Computed values

According to r2SCAN molecular dynamics, the recoil ejection of SiBr from the surface of initially bare Si(100), with buckled dimers (p(2×2)), then modified (added Br: 5.1 per nm²) (kick along the outward normal to the group SiBr as a whole, which has 3 Si-Si bonds to the surface and whose Si lies 2.10 Å below the highest atom, 1.18 nm² cell at 0 K, one trajectory after a recoil of 17.2 eV) has a rise of the SiBr (at 77.57 fs) of 3.56 Å, a rise of the SiBr (at 90.94 fs) of 4.08 Å and a rise of the SiBr (at 102.69 fs) of 4.53 Å.